Simulation summary

Ti4N2O5 (I4cm)
functional: GGA-PBEsol
formation energy from the elements: -2.55 eV/atom